DFT results

1. ZB gallium arsenide, point defect Hf(Ga), neutral charge state, 1 unpaired electron, defect concentration 1 × 10²⁰ cm⁻³: HSE06 (partly with r2SCAN force constants) + T-matrix and Boltzmann transport (remark: the same calculation in r2SCAN missed its lab check; leaves out scattering by the defect's spin or reorientation; from a small supercell, whose images affect the defect strongly; the force constants are rough) lattice thermal conductivity suppression (1 − κL/κL,0) at 300 K 51 %, defect-induced thermal resistivity at 300 K 23 m K/kW
2. zinc-blende indium arsenide, point defect Co(In), defect conc. 1E20/cm3, q = -1, 3 unpaired e⁻, excl. free-carrier scattering: HSE06 (partly with r2SCAN force constants) + T-matrix and Boltzmann transport (remark: the same calculation in r2SCAN missed its lab check on dopants that give free carriers; the defect's scattering is probably a little low; leaves out scattering by the defect's spin or reorientation) lattice thermal conductivity suppression (1 − κL/κL,0) at 300 K 21 %, defect-induced thermal resistivity at 300 K 9.7 m K/kW